Calculated properties

| formula | space group | theory | remark | lowest optical-branch frequency at the BZ center (negative for an imaginary mode) [1/cm] |
|---|---|---|---|---|
| MnZn5O6 | Cm, No. 8 | MACE-MPA-0 (machine-learned potential) | not the ground state | 85.58 |